Simulation summary

Formula & System & Method & Remark & Segregation energy at the most stable site, relative to the most stable site in bulk Ir (negative = bound) [eV] \\
\hline
Al-decorated Σ5(001) twist GB in fcc-Ir & 1.35 solute atoms/nm² & DFT (r2SCAN) & this method missed its lab check & -0.20 \\